DFT results

ordered CaSe0.8Te0.2 (space group I4/m)
functional: r²SCAN+D3(BJ)-ATM
lowest optical phonon frequency at Γ (imaginary shown as negative): 79.58 cm-1
mean electronic dielectric constant ε∞: 5.299
n_avg (long-wavelength limit, mean over directions): 2.302
birefringence n∥ − n⊥ relative to the optic axis: -0.001

Ga2Al2P3Bi (space group P3m1)
functional: hybrid DFT (HSE06)
lowest optical phonon frequency at Γ (imaginary shown as negative): 39.00 cm-1

WMo2Mn (space group F-43m)
functional: DFT (PBEsol)
lowest optical phonon frequency at Γ (imaginary shown as negative): 137.4 cm-1

TiMo3S2Se6 (space group P3m1)
functional: rVV10
lowest optical phonon frequency at Γ (imaginary shown as negative): 15.43 cm-1

MgRuIrSn (space group F-43m)
functional: PET-OMat-S (machine-learned potential)
lowest optical phonon frequency at Γ (imaginary shown as negative): 141.3 cm-1

YLaIrZn (space group F-43m)
functional: MACE-MPA-0 (machine-learned potential)
lowest optical phonon frequency at Γ (imaginary shown as negative): 37.01 cm-1

ordered Ta0.5Nb0.5Mo3 (space group P4/mmm), -1% (100) biaxial strain
functional: PET-MAD-S 1.6 (machine-learned potential)
lowest optical phonon frequency at Γ (imaginary shown as negative): 109.9 cm-1

BaFeAsO6 (space group P312), using the BaRuAsO6 cell parameters
functional: DFT (PBEsol)
lowest optical phonon frequency at Γ (imaginary shown as negative): 85.20 cm-1

Cs3TaSe2Po2 (space group Fmm2)
functional: DFT (r2SCAN)
lowest optical phonon frequency at Γ (imaginary shown as negative): 25.85 cm-1
mean electronic dielectric constant ε∞: 4.038
n_avg (long-wavelength limit, mean over directions): 2.010

CaLa2Ir (space group R3m)
functional: optB88-vdW
lowest optical phonon frequency at Γ (imaginary shown as negative): 61.12 cm-1

Au6In (space group P4/mmm)
functional: hybrid DFT (HSE06)
lowest optical phonon frequency at Γ (imaginary shown as negative): 45.82 cm-1

ordered Cs0.4Na0.6H (space group C2/m)
functional: hybrid DFT (HSE06)
lowest optical phonon frequency at Γ (imaginary shown as negative): 44.87 cm-1

TiAs (space group P-6m2), -1% (0001) biaxial strain
functional: DFT (r2SCAN)
lowest optical phonon frequency at Γ (imaginary shown as negative): 258.1 cm-1

Sc2AuGa3 (space group P3m1)
functional: hybrid DFT (HSE06)
lowest optical phonon frequency at Γ (imaginary shown as negative): 97.18 cm-1

Ta2Ru3C2N3 (space group P3m1)
functional: SevenNet-l3i5 (machine-learned potential)
lowest optical phonon frequency at Γ (imaginary shown as negative): -86.35 cm-1

ordered In0.875Al0.125P (space group F-43m)
functional: DFT (r2SCAN)
lowest optical phonon frequency at Γ (imaginary shown as negative): 55.34 cm-1
mean κ_lat (T = 300 K): 37.44 W/(m K)
mean κ_lat of the monoisotopic crystal at T = 300 K: 37.72 W/(m K)

CsAgF5 (space group C2/m)
functional: DFT (r2SCAN)
lowest optical phonon frequency at Γ (imaginary shown as negative): 53.05 cm-1

IrPdCuAl (space group F-43m), uniaxial strain ∥ [110]: +1%, transverse dimensions constant
functional: MACE-MPA-0 (machine-learned potential)
lowest optical phonon frequency at Γ (imaginary shown as negative): 134.5 cm-1

TaOs2In (space group Fm-3m)
functional: hybrid DFT (HSE06)
lowest optical phonon frequency at Γ (imaginary shown as negative): 139.9 cm-1

In2Te (space group Cmcm), +1% (100) biaxial strain
functional: DFT (PBEsol)
lowest optical phonon frequency at Γ (imaginary shown as negative): 13.75 cm-1

Hf2GaN (space group R3m)
functional: MACE-MPA-0 (machine-learned potential)
lowest optical phonon frequency at Γ (imaginary shown as negative): 81.87 cm-1

Hf4NiZn (space group Cmmm), using the Hf4PdZn cell parameters
functional: DFT (r2SCAN)
lowest optical phonon frequency at Γ (imaginary shown as negative): 13.60 cm-1

CsZnScF6 (space group P312)
functional: SevenNet-l3i5 (machine-learned potential)
lowest optical phonon frequency at Γ (imaginary shown as negative): 54.47 cm-1

C15 NbCr2
functional: HSEsol
lowest optical phonon frequency at Γ (imaginary shown as negative): 206.3 cm-1

MgPd3Pt2 (space group P-3m1), using the MgPd3Ag2 cell parameters
functional: hybrid DFT (HSE06)
lowest optical phonon frequency at Γ (imaginary shown as negative): 70.47 cm-1

CuAuCdGeS3Te (space group P1), at 1 GPa
functional: DFT (PBEsol)
lowest optical phonon frequency at Γ (imaginary shown as negative): 27.88 cm-1

TiPdGe (space group P-62m), uniaxial [11-20] strain of -0.5%
functional: DFT (PBEsol)
lowest optical phonon frequency at Γ (imaginary shown as negative): 85.76 cm-1

SiTeH2 (space group Cm)
functional: r²SCAN+rVV10
remark: doubtful: it relaxed to a cell whose proportions differ from the given one's by over 8%
lowest optical phonon frequency at Γ (imaginary shown as negative): 92.73 cm-1

ScAuPtZn (space group F-43m)
functional: DFT (PBEsol)
lowest optical phonon frequency at Γ (imaginary shown as negative): 72.83 cm-1

Ba2Rh2Zn (space group R-3m), -2.4% biaxial strain in the (0001) plane, other dimensions held
functional: DFT (PBEsol)
lowest optical phonon frequency at Γ (imaginary shown as negative): 26.89 cm-1

L12 Ag3In, uniaxial [111] strain of -0.5%
functional: hybrid DFT (HSE06)
remark: doubtful: the k-mesh, or the interpolation on it, may be too coarse
lowest optical phonon frequency at Γ (imaginary shown as negative): 91.55 cm-1

Pb3Sn2SeTe4 (space group R-3m), +0.8% biaxial strain in the (11-20) plane
functional: DFT (r2SCAN)
lowest optical phonon frequency at Γ (imaginary shown as negative): -36.02 cm-1